CH2N adsorbed on Co(0001) | rev-vdW-DF2 | smallest bond length between C of the adsorbate and Co of the surface 2.12 Å | smallest bond length between N of the adsorbate and Co of the surface 1.86 Å | d(C–H) in the adsorbate 1.10 Å | d(C–N) in the adsorbate 1.35 Å
bare (100) surface of TiN, ordered monolayer of the phosphonic acid C10H6F17O3P (R-PO(OH)2 → RPO3* + H2, R = 1H,1H,2H,2H-perfluorodecyl), Γ = 2.8 molecules nm⁻², 1/cell | r2SCAN+rVV10 on rev-vdW-DF2 geometries (remark: this kind of calculation missed its lab check; such changes were mostly too negative) | coating-induced work function change 2.55 eV
gas-phase reaction RhI3 + NH3 → RhI2(NH2) + HI | PBE0-D3(BJ) | transition-state imaginary wavenumber (magnitude) 396 cm^-1 | transition-state N-H bond length (bond being broken) 2.050 Å | transition-state Rh-I bond length (bond being broken) 2.746 Å | length of the incipient I-H bond at the first-order saddle point 1.647 Å | length of the incipient Rh-N bond at the first-order saddle point 1.942 Å
hcp-Ru symmetric tilt GB, GB plane (336̄4), tilt axis [11̄00] | RPBE (remark: the same calculation in r2SCAN missed its lab check; a lower structure may exist; may depend on the cell's size) | γ_GB 1.939 J/m²
gaseous SeBr4, name: selenium tetrabromide | PBE0-D3(BJ)//ωB97X-D3(BJ) (remark: not checked against measurements) | IP_vert 9.40 eV | IE_ad (rearranged cation structure) 8.56 eV | vertical first electron affinity 2.52 eV | EA (adiabatic) 3.80 eV | E(neutral) − E(anion) at the anion's equilibrium geometry 4.52 eV
Y on Hf's site near the interface of monoclinic HfO2(001) on amorphous SiO2, 0.9 Å into the monoclinic HfO2 from interface 2, at a site bonded to 7 O | HSE06 (remark: one site in one model; this method missed its lab check) | isotropic 17O hyperfine parameter at the most spin-polarized atom in charge state 0 -44.9 MHz
bare α-Al2O3(0001), Al atom (bonded to 3 C, and to 3 O of the surface) of intact adsorbed AlMe3, coverage 0.73 per nm² | r2SCAN+rVV10 (remark: at best metastable, as a reacted form is lower) | minimum Al–C bond length 2.24 Å | maximum bond distance r_max(Al–C) 2.25 Å | aluminum–oxygen bond distance to the surface 1.91 Å | height above the topmost non-hydrogen atom of the adsorbate-free surface 1.1 Å
gaseous Mo(OH)2, name: dihydroxomolybdenum | binary-encounter-Bethe (BEB) theory on Hartree-Fock orbitals with an ωB97M-V threshold (remark: not checked against measurements; Hartree-Fock's electronic state may differ from DFT's) | maximum total EI cross section 8.54 Å² | incident electron energy at maximum ionization cross section 84 eV
unsaturated bond on a Ge atom bonded to three other Ge atoms, close to the interface of Al₂O₃ on Ge(001), 0.6 Å into the Ge from interface 2, the lower (001) face of Ge against Al2O3, total charge 0, reaction: Ge• + H2 → Ge-H + H | RPBE + transition-state theory with a kT/h prefactor (remark: one path at one site in one model; the released atom ends up bonded, not free; an end point may not be fully relaxed; not checked against measurements) | log10 k_f (k_f in s⁻¹, ZPE-corrected) at 125 °C -5.1 | log10 k_f (k_f in s⁻¹, ZPE-corrected) at 400 °C 2.5
GaAs (F-43m) with Se on 6.25% of the As sites (1.4×10²¹ cm⁻³), periodic array of neutral dopants, at the undoped r2SCAN lattice, no spin-orbit coupling | LAK on r2SCAN geometries (remark: not checked against measurements) | cell volume times rms matrix element of the dopant potential between conduction states separated by 1.11 Å⁻¹ and lying 0.41 eV from the band edge 41 eV Å³
Ge (space group P6₃/mmc), Pb substituting for Ge at the I3-type (T2) stacking fault on the (0001) plane, charge q = 0, vs. the same site in the bulk crystal | PBEsol on rescaled r2SCAN geometries (VASP) (remark: not checked against measurements) | site energy at 1.2 Å from the fault center (hexagonal stacking) -0.002 eV | site energy ΔE in a cubic (ABC) stacking environment, 2.1 Å from the central plane of the planar defect 0.036 eV
free-standing (111) slab of polar orthorhombic (Pca21) ZrO₂ with 5 cation layers, polar axis along c, 4 O replaced by NH on each surface per 46 Å² cell | PBEsol on r2SCAN+rVV10 geometries (remark: not checked against measurements; sensitive to the arrangement of H) | vacuum level difference between the polar faces (positive minus negative) -1.17 eV
α-quartz SiO₂, Auᵢ migration, path: the lowest for long-range travel along one line, charge +1 | r2SCAN (remark: a rival form or path lies close; not checked against measurements) | ΔV_m (> 0 if the migration barrier rises under compression) 5.4 Å^3 | rate of change of the diffusion barrier with equibiaxial tensile strain in the (001) plane -27 meV/% | lower limit over orientations of the slope of hopping barrier versus tensile strain, uniaxial loading along [100] -53 meV/% | maximum strain derivative of the migration barrier over orientations, uniaxial stress along [100] (tensile strain positive) 27 meV/%
bare Mo(110), surface Mo atom (bonded to 10 Mo, and to Hf of the adsorbate; level with the adsorbate-free surface's top heavy atom) beside the adsorbed product of the step HfCl4 → HfCl3* + Cl*, coverage 0.89 per nm² | r2SCAN on r2SCAN+rVV10 geometries (remark: the product may have lower forms) | ground-state Bader charge of Mo -0.26 e | Bader charge on core-ionised Mo, counting the hole's positive charge -0.73 e
gas-phase reaction ZnH(OiPr) → ZnH + OiPr | ωB97M(2)//PBE0-D3(BJ) (remark: not checked against measurements) | bond dissociation enthalpy at 298 K 381.4 kJ/mol
the gas-phase dissociative electron attachment e⁻ + TaI3 → TaI2⁻ + I | B2GP-PLYP-D3(BJ)//ωB97X-D3(BJ) (remark: not checked against measurements; includes a large, rough spin-orbit shift; a ground state's spin is unsure) | thermodynamic energy threshold E_thr at 0 K 1.66 eV
amorphous Ga-Zn oxide (Ga:Zn = 1:5), Zn atom (bonded to 4 O; 3.60 Å from the defect) at an O vacancy (charge 0; the missing O was bonded to 4 Zn; nearest metals Zn at 1.5 Å, Zn at 1.6 Å, Zn at 2.3 Å, Zn at 2.4 Å and Zn at 3.6 Å) | r2SCAN (remark: not checked against measurements; a learned potential made the glass; with the core hole its sign may differ) | initial-state Zn 1s binding energy relative to the average for zinc in the defect-free film -0.50 eV | ΔE_B(Zn 1s, initial state) with respect to the same site in the defect-free cell 0.02 eV
reactant complex of the gas-phase reaction HfCp2Cl2 + SiF(OH)(OSiH3)2 → Hf(OSiF(OSiH3)2)CpCl2 + CpH, singlet; second reactant: a molecular model of a silanol beside a fluoride; surface modeled: silica | ωB97M-V//ωB97X-D3(BJ) (remark: not checked against measurements) | enthalpy change from the free reactants at 298 K -43.7 kJ/mol
4H-SiC, F_C–Fᵢ pair, 4H polytype, +2 charge state, C site with 4 Si neighbors at 1.89 Å | r2SCAN (remark: such values missed their lab check; the frozen core may make Si's shifts 10 to 20% too large) | initial-state chemical shift of the Si 2p binding energy with respect to the defect-free host, averaged over 4 atoms located 2.2 Å from the center of the defect 1.81 eV | Si 2p XPS binding energy shift from the pristine host (initial-state approximation, one atom 3.1 Å away from the defect center) 1.03 eV | Si 2p XPS binding energy shift from the pristine host (initial-state approximation, one atom 3.7 Å away from the defect center) 0.74 eV
amorphous InGaO_x (In/Ga = 1/1), O atom (neighbours In at 2.17 Å (which has 5 O), In at 2.17 Å (5 O), In at 2.19 Å (6 O), In at 2.31 Å (6 O)), defect-free quenched configuration #4, spectral broadening 1 eV, measured ZnO peak used as the energy calibration standard | r2SCAN with a full core hole (remark: such values missed their lab check; a learned potential made the glass) | X-ray absorption onset E_onset at the O K edge (0.25 Mb criterion) 531.54 eV | centre of gravity of the oxygen K-edge X-ray absorption spectrum over 528–548 eV 538.24 eV | O K-edge NEXAFS peak position (1st of 2) 532.9 eV | photon energy of O K-edge absorption peak 2 of 2 539.6 eV
unsupported (101) nanosheet comprising 5 cationic layers of t-Hf₀.₅Zr₀.₅O₂ (P42/nmc), Miller indices referred to a 3.6 × 3.6 × 5.2 Å cell, alternating Hf and Zr planes, 1 NH₃ adsorbed per 45 Å² cell on each surface | r2SCAN+rVV10 (remark: not checked against measurements; it may have no barrier to the lower form; sensitive to the arrangement of H; only metastable) | eff. coordination no., cation layer 1 from the higher-vacuum-level side 5.9 | eff. coordination no., cation layer 2 from the higher-vacuum-level side 6.6 | eff. coordination no., cation layer 3 from the higher-vacuum-level side 6.7 | eff. coordination no., cation layer 4 from the higher-vacuum-level side 6.7 | eff. coordination no., cation layer 5 from the higher-vacuum-level side 6.0
a-In–Ga–Zn–O with cation ratio In:Ga:Zn = 2:3:1, 24 In atoms, quenched sample no. 2, free of defects | LAK on r2SCAN geometries (remark: such values missed their lab check, which had only other elements; a learned potential made the glass) | mean absolute C_Q(¹¹⁵In) (all sites) 189 MHz | site-averaged magnitude of the ¹¹⁵In NMR quadrupolar coupling C_Q (9 sites with 5 O in the first coordination shell) 188 MHz | site-averaged magnitude of the ¹¹⁵In NMR quadrupolar coupling C_Q (14 sites with 6 O in the first coordination shell) 190 MHz
uptake of one C₄H₇NO₄ molecule by [TaO(OH)₃(H₂O)₂](aq) to produce [Ta(C₄H₅NO₄)(OH)₃](aq) with loss of 3 H₂O, ligand, in any protonation state: iminodiacetate | DLPNO-CCSD(T)/CBS//B3LYP-D4 plus ωB97M-V/SMD solvation with no outer waters (remark: not checked against measurements, and ωB97M-V/SMD's mean absolute error on binding constants is 8.1 log units) | log10(K_eq) at T = 25 °C 11.1
SiHCl₂ coadsorbed with a pre-existing CH₃CH(CH₃)O adlayer (4.4 per nm²) on Si-terminated C54-TiSi₂(111), supercell area of 1.36 nm² | rev-vdW-DF2 (remark: this method missed its lab check on clean surfaces; the surface itself rearranges; the layer rearranges into a higher form than its reference, and a lower one may exist; an adsorbed state may be short-lived; the layer has a lower arrangement that the search missed; the search may have missed a lower arrangement of the layer) | E_f [HCl(g)/SiH₄(g)/H₂(g) reference] -0.96 eV | adsorption energy difference from the bare surface (positive if weaker) 1.34 eV